Compound & System & Method & Remark & Result \\
\hline
amorphous SiO$_2$ surface with an OH density of 4.1 nm⁻² & reaction C4H12NSi* + NH3 → C4H14N2Si + H* at a full inhibitor layer of bis(dimethylamino)dimethylsilane (bound by SiMe2(NMe2)2 + H* → SiC4H12N* + C2H7N; 2.1 per nm²), cell footprint 1.45 nm² & r2SCAN+rVV10 & one patch of a glass that a learned potential made; the slab has a lower form & Bader charge on the reacting O atom in the transition state -1.60 e; Bader charge on the reacting Si atom in the transition state 3.06 e; Bader charge on the reacting N atom in the transition state -1.32 e; Bader charge on the reacting H atom in the transition state 0.47 e \\
amorphous Al$_2$O$_3$ surface with an OH density of 7.2 nm⁻² & reaction O-H* + MoO2Br2 → O-MoO2Br* + HBr at a full inhibitor layer of bis(dimethylamino)dimethylsilane (bound by SiMe2(NMe2)2 + H* → SiC4H12N* + C2H7N; 1.8 per nm²), less one molecule per cell,, cell footprint 1.11 nm² & r2SCAN+rVV10 & one patch of a glass that a learned potential made; the slab has a lower form & Bader charge on the reacting O atom in the transition state -1.27 e; Bader charge on the reacting H atom in the transition state 0.51 e; Bader charge on the reacting Mo atom in the transition state 2.51 e; Bader charge on the reacting Br atom in the transition state -0.62 e \\